Sn4Ge4SeSTe6 (space group P-1, triclinic) by SevenNet-0 (machine-learned potential) -> isotropic shear modulus μ (Hill approximation) 25.18 GPa, VRH Young's modulus 63.02 GPa, highest Γ-point phonon frequency of the simulation cell 152.1 cm⁻¹, Poisson's ratio from the Hill-averaged bulk and shear moduli 0.251, polycrystalline longitudinal sound velocity 3.563 km/s, S-wave velocity of the polycrystalline material 2.054 km/s
Zn3HgS2Se2 (space group C2, monoclinic) by MACE-MPA-0 (machine-learned potential) -> isotropic shear modulus μ (Hill approximation) 23.90 GPa, VRH Young's modulus 62.95 GPa, highest Γ-point phonon frequency of the simulation cell 276.6 cm⁻¹, Hg2SSe–Zn2SSe mixing energy (I-42d endmembers as reference) 11.14 meV/atom, Poisson's ratio from the Hill-averaged bulk and shear moduli 0.317, polycrystalline longitudinal sound velocity 4.036 km/s
Ru8Si9Ge3 (space group C2, monoclinic) by PET-MAD-S 1.6 (machine-learned potential) -> isotropic shear modulus μ (Hill approximation) 91.77 GPa, VRH Young's modulus 230.8 GPa, highest Γ-point phonon frequency of the simulation cell 466.6 cm⁻¹, Poisson's ratio from the Hill-averaged bulk and shear moduli 0.258, polycrystalline longitudinal sound velocity 6.135 km/s, S-wave velocity of the polycrystalline material 3.505 km/s
MnTe2S6 (space group C2/m, monoclinic) by rVV10 -> isotropic shear modulus μ (Hill approximation) 12.92 GPa, VRH Young's modulus 34.27 GPa, highest spin moment of any atom 2.754 μB, Poisson's ratio from the Hill-averaged bulk and shear moduli 0.326